Calculated properties

crystal & symmetry & system & theory & remark & result \\
\hline
amorphous In-Zn mixed oxide with a molar In-to-Zn ratio of 1:5 & - & Zn atom (neighbours O at 1.96, 1.97, 2.06 and 2.31 Å; H at 1.73 Å; nearest metal Zn at 2.67 Å; 1.73 Å from the defect) at interstitial H (charge 0; as H on metal; nearest metals Zn at 1.7 Å, Zn at 1.7 Å, Zn at 2.6 Å, Zn at 2.8 Å and Zn at 2.9 Å) & LAK on r2SCAN geometries & a learned potential made the glass; this form is never the stable one in HSE06 & l = 0 component of the spin population in the atom's PAW augmentation sphere -0.006 electrons; p-electron spin moment of the atom within its PAW sphere 0.009 electrons; d-orbital spin population in the atom's PAW sphere 0.049 electrons \\
isolated Zr⁰–Sn⁰ atom pair & - & lowest electronic state found, head-on collision, by centre-of-mass energy & scalar-relativistic PBE0 & not checked against measurements & apsis of the collision at 1000 eV 0.698 Å; apsis of the collision at 3000 eV 0.4935 Å \\
gas-phase dissociation GaCl3(NHMe2)⁺ (in loosely held pieces) → GaCl3 + HNMe2⁺ & - & - & ωB97M-V//ωB97X-D3(BJ) & not checked against measurements & dissociation energy D_0 0.42 eV \\
zinc-blende Si0.5Ge0.5 & - & germanium vacancy (VGe), an ordered alloy, charge -2, spin 1, about D2d symmetry, nucleus: Ge with 4 Si at 2.41 to 2.51 Å, 2.51 Å from the atom with the most spin, mean of 4 alike & r2SCAN on HSE06 geometries & a lower, rearranged state exists; the state is in doubt; the isotropic part lacks core polarization & a_iso(⁷³Ge) -17.4 MHz; anisotropic ⁷³Ge hyperfine coupling constant b (A∥ = a + 2b) -1.45 MHz \\
Ti & No. 194 & densely packed steps that alternate between A and B on the (0001) facet, unreconstructed, one layer high, from the vicinal (01-14) surface with terraces 5.0 Å wide, mean of two alternating steps & LDA on rescaled PBEsol geometries & such dipoles came out smaller than the few measured ones & step-induced dipole moment μ per edge repeat (μ > 0 lowers the work function) 0.315 D \\
reaction Cu(P(CH3)3)(Cp)* + O* → Cu(cyclo[CCHCHCHCH])(P(CH3)3)* + OH* on Cu(111) & - & - & harmonic transition-state theory on optB88-vdW//rev-vdW-DF2 & the same calculation in rev-vdW-DF2 missed its lab check on barriers; a lower minimum lies just before the saddle & log10(k_f/s⁻¹) at 200 °C, per site at unit coverages 10.4; log10(k_f/s⁻¹) at 300 °C, per site at unit coverages 10.9; log10(k_f/s⁻¹) at 400 °C, per site at unit coverages 11.2 \\
tetragonal (P42/nmc) ZrO2 with Lu on 12.5% of the cation sites and Ta on 12.5% of the cation sites & - & stress-free, one quasi-random Zr24Lu4Ta4O64 cell & hybrid DFT (HSE06) & the same calculation in r2SCAN+rVV10 missed its lab check & mean static relative permittivity at constant strain 38.4; ε_min^S (static, smallest principal value) 22.4; middle eigenvalue of the static dielectric tensor at fixed strain 44.9; highest principal static relative permittivity at constant strain 47.8 \\
tetragonal HfO2 in P42/nmc with Al at 6.25% and Si at 3.12% of the cation sites and O vacancies at 1.56% of the O sites for charge neutrality & - & stress-free, one quasi-random Hf29Al2SiO63 cell & DFT-LDA & not checked against measurements; the tetragonal cell is distorted, and is tetragonal only on average & smallest of the three pseudocubic lattice parameters 4.982 Å; intermediate pseudocubic lattice constant 5.005 Å; largest pseudocubic lattice parameter 5.115 Å \\
adsorbed SiF4 on hydroxylated hexagonal-phase La2O3(0001) with a hydroxyl density of 10.0 OH nm⁻² & - & coverage 0.83 per nm², intact & HSE06-D3//r2SCAN+rVV10 & not checked against measurements; one of several forms of this termination; the surface is metastable, as it has a lower form; a bond of the surface opens & adsorption energy (negative if bound) -2.51 eV \\
elementary step CCHCHCCHCC* + * → CHCHC* + CCHCC* on Ru(10-15) & - & - & optB88-vdW//rev-vdW-DF2 & the same calculation in rev-vdW-DF2 missed its lab check & activation energy from the adsorbed reactant 1.28 eV \\
diamond cubic Si & - & tantalum interstitial (Ta_i), charge +1, spin 1, about C3v symmetry, nucleus: Si with 4 Si at 2.33 to 2.46 Å and 1 Ta at 2.44 Å, 2.44 Å from the atom with the most spin & hybrid DFT (HSE06) & the ground state is unsure; sensitive to the k-mesh; the isotropic part lacks core polarization & isotropic HFCC of ²⁹Si 10.2 MHz; anisotropic ²⁹Si hyperfine constant b (A∥ = a + 2b) -0.06 MHz \\
OH-terminated amorphous TiO2 (4.1 OH nm⁻²) & - & reaction [C4H10O3P]* + Ru(tmm)(CO)3 → [C4H10O3P]Ru(tmm)(CO)2* + CO (Ru(tmm)(CO)3 = tricarbonyl(trimethylenemethane)ruthenium) at a full inhibitor layer of butylphosphonic acid (bound by BuPO3H2 + OH* → PC4H10O3* + H2O; 3.4 per nm²), less one molecule per cell,, 1.46 nm² cell, gas at 10 Pa & transition-state theory on HSE06-D3(BJ)//r2SCAN+rVV10 & not checked against measurements; a lower path may exist; a spectator ligand has slipped on or left its metal; from a constrained structure, not a true saddle; one patch of a glass that a learned potential made; the constraint may raise the top; the reference layer relaxed to a lower form; the true top may be higher; with estimated vibrations & Arrhenius activation energy referenced to the adsorbed state at 250 °C 1.93 eV; log10 of the rate constant from the adsorbed state in s⁻¹ at 250 °C -5.8; lg of the reactive collision probability at the surface at 250 °C -19.1 \\